Computed values

1. (100) surface of Si0.5Ge0.5 with each dimer capped by OH at silicon and H at germanium, the groups alternating sides along the row, I atom (bonded to Si of the surface) of reacted SiH2I2 (split into H2ISi (on Ge) and I (on Si)), coverage 0.82 per nm²: r²SCAN ΔSCF on r²SCAN+rVV10 geometries (remark: not checked against measurements; one random arrangement of the alloy; other products may be lower) I 3d5/2 core-level shift (CLS) from the line of I bound to Si in gas-phase SiH2I2 -2.41 eV, initial-state component of the I 3d5/2 binding energy shift with respect to I bound to Si in gaseous SiH2I2 -0.46 eV, final-state relaxation contribution to the I 3d5/2 chemical shift from iodine bonded to silicon in the free SiH2I2 molecule -1.95 eV
2. wurtzite ZnO(10-10) face after fluorination to 11.9 F atoms per nm², I atom (bonded to 2 Zn of the surface) of reacted SiH2I2 (split into FH2ISi (with F from the slab, with no bond to the surface) and I (on Zn)), coverage 0.75 per nm²: r²SCAN ΔSCF on r²SCAN+rVV10 geometries (remark: not checked against measurements; the surface is metastable, as it has a lower form; other products may be lower) I 3d5/2 core-level shift (CLS) from the line of I bound to Si in gas-phase SiH2I2 -0.09 eV, initial-state component of the I 3d5/2 binding energy shift with respect to I bound to Si in gaseous SiH2I2 1.30 eV, final-state relaxation contribution to the I 3d5/2 chemical shift from iodine bonded to silicon in the free SiH2I2 molecule -1.39 eV
3. bare monoclinic ZrO2(-111), I atom (bonded to 2 Zr of the surface) of reacted TiI4 (split into I3Ti (on O and Zr) and I (on Zr)), coverage 0.75 per nm²: r²SCAN ΔSCF on r²SCAN+rVV10 geometries (remark: not checked against measurements; other products may be lower) core-level I 3d5/2 binding-energy shift (relative to I bonded to Ti in gaseous titanium tetraiodide) -2.28 eV, initial-state part of the I 3d5/2 shift (relative to I bonded to Ti in gaseous titanium tetraiodide) -1.35 eV, final-state (screening) part of the I 3d5/2 shift (relative to I bonded to Ti in gaseous titanium tetraiodide) -0.93 eV
4. pristine AlN(10-10), I atom (in H2ISi; bonded to Si, and to Al of the surface) of reacted SiH2I2 (split into H2ISi (on Al and N) and I (on Al)), coverage 1.08 per nm²: PBEsol ΔSCF on r²SCAN+rVV10 geometries (remark: not checked against measurements; other products may be lower) I 3d5/2 core-level shift (CLS) from the line of I bound to Si in gas-phase SiH2I2 -1.34 eV
5. gaseous germanium tetraiodide (GeI4), I atom (bonded to Ge; one of 4 alike), isolated molecule: all-electron r²SCAN ΔSCF on r²SCAN+rVV10 geometries I 3d5/2 core-level shift (CLS) from the line of I bound to H in gas-phase HI -1.04 eV
6. amorphous HfO2 with 6.7 OH groups/nm², I atom (bonded to Si; accepting an H bond from O; one of 3 alike) of intact adsorbed SiI4, coverage 0.84 per nm²: r²SCAN ΔSCF on r²SCAN+rVV10 geometries (remark: not checked against measurements; one small patch, and a learned potential made the glass; at best metastable, as a reacted form is lower) I 3d5/2 core-level shift (CLS) from the line of I bound to Si in gas-phase SiI4 -3.23 eV, initial-state component of the I 3d5/2 binding energy shift with respect to I bound to Si in gaseous SiI4 -2.07 eV, final-state relaxation contribution to the I 3d5/2 chemical shift from iodine bonded to silicon in the free SiI4 molecule -1.16 eV
7. bare NiSi(010), in the setting Pnma, whose b is the shortest axis, I atom (bonded to Si, and to Si of the surface) of intact adsorbed SiI4, coverage 0.89 per nm²: RPBE ΔSCF on r²SCAN+rVV10 geometries (remark: not checked against measurements; the thin slab distorts; the surface is metastable, as it has a lower form; partly dissociated, with a bond stretched by over 18%; at best metastable, as a reacted form is lower) BE(I 3d5/2) + Φ(adsorbate-free surface) − BE(I 3d5/2, I bonded to Si in SiI4 gas) -2.04 eV